hybrid DFT (HSE06) run on rhombohedral Ag₂HfWO₆ [#146] finished: calculated band gap = 3.63 eV
hybrid DFT (HSE06) run on orthorhombic AlZrSc₅Sn [#38], fixed MgZrSc₅Sn cell finished: calculated band gap = 0.00 eV
hybrid DFT (HSE06) run on tetragonal Ca₂LaInSi [#107], -1% biaxial strain parallel to (001) finished: calculated band gap = 0.00 eV
hybrid DFT (HSE06) run on tetragonal bismuth oxytelluride [#139], applied [100]–[001] shear of +4.5% finished: calculated band gap = 0.33 eV
HSEsol run on trigonal MgAl₂ZrO₆ [#164] finished: calculated band gap = 3.15 eV
hybrid DFT (HSE06) run on trigonal TiSnPtS₆ [#156] finished: calculated band gap = 1.03 eV
HSEsol run on tetragonal Nb₇Mo [#139] finished: calculated band gap = 0.00 eV
ωB97X run on monoclinic carbon dioxide [#12] finished: calculated band gap = 13.77 eV
PBEsol+DMFT run on tetragonal Cr₈Pt [#139], fixed V₈Pt cell finished: calculated band gap = 0.00 eV
hybrid DFT (HSE06) run on monoclinic Fe₃Ir₂Pt₄Ni₃ [#10] finished: calculated band gap = 0.00 eV
r2SCAN+SOC run on monoclinic ordered Rh₅Si₀.₅Ge₂.₅ [#6] finished: calculated band gap = 0.00 eV
DFT-PBEsol run on monoclinic Zr₃PdSi₃ [#12], +4.5% biaxial (001) strain at constant perpendicular cell length finished: calculated band gap = 0.00 eV